Computed values

| crystal | space group | system | method | remark | result | expt. |
|---|---|---|---|---|---|---|
| orthorhombic AgNCO | Cmcm, orthorhombic | (100) plane strained biaxially by +2% | rVV10 | - | volume per atom 15.2 Å³/atom | - |
| CdI2-type PdTe₂ | - | - | mBEEF | - | density of states within about 0.4 eV of the Fermi energy 0.436 states/eV per atom | - |
| h-BN | P63/mmc | - | GFN1-xTB (tight binding) | - | theoretical electronic band gap 4.03 eV | band gap = 6.0 eV (hexagonal (α-BN), approximate) |
| rhombohedral Hf₂V₃Co | R-3m, rhombohedral | +2% uniaxial deformation along [11-20] | AM05 | - | density of states within about 0.2 eV of the Fermi energy 0.830 states/eV per atom | - |
| Li2BeSnSe4 | I-4 | - | MACE-MPA-0 (machine-learned potential) | - | volume per atom 23.5 Å³/atom | - |
| monoclinic MgZn₄Al₂ | C2/m, monoclinic | - | PBEsol | - | unit-cell parameter a 8.346 Å; b 6.601 Å; lattice parameter c 5.131 Å; theoretical density 5.045 g cm⁻³; average nearest-neighbor distance 2.609 Å; interaxial angle β in the conventional cell 127.7 deg | - |
| AlGa3PAsSb2 | Pm | - | HSE06 | - | orientationally averaged effective hole mass (harmonic average) 0.147 mₑ; mixing enthalpy with respect to Amm2 Ga₄PAsSb₂ and Amm2 Al₄PAsSb₂ 2.118 meV/atom | - |
| trigonal SnPtS₂Te₂ | P3m1, trigonal | - | SCAN | - | density of states within about 0.2 eV of the Fermi energy 0.247 states/eV per atom | - |
| rhombohedral KCu₂BiCl₆ | R-3, rhombohedral | - | PBEsol | - | static dielectric constant 9.5 | - |
| RhCu4Al5 | P4/mmm | - | LAK | - | heat of formation -0.36 eV/atom | - |
| rhombohedral ordered Mg₀.₂Zn₀.₈S | R3m, rhombohedral | - | r2SCAN | - | electron effective mass 0.21 mₑ | - |
| Ti4In2CO | P-3m1 | - | PBEsol+DMFT | - | maximum PM-phase persistent d-shell moment 0.238 μ_B; max. d-shell μ_inst 1.633 μ_B; quasiparticle mass renormalization 1.269 | - |
| CdSnTe2 | R-3m | - | r²SCAN+rVV10 | - | density of states within about 0.2 eV of the Fermi energy 0.142 states/eV per atom | - |
| monoclinic Zr₂PbGeS₆Se₂ | Cm, monoclinic | (100) plane strained biaxially by +0.5% | HISS | - | theoretical E_g (direct) 1.586 eV | - |
| orthorhombic GaInAsSb | Pmm2, orthorhombic | - | r2SCAN | - | Debye temperature from elastic constants 254.6 K | - |
| tetragonal Cs₂SrCaI₂Br₄ | I4/mmm, tetragonal | constrained to the Cs₂SrMnI₂Br₄ lattice | r2SCAN | without LO-TO splitting | highest phonon wavenumber at q = 0 (without LO–TO splitting) 246 cm⁻¹ | - |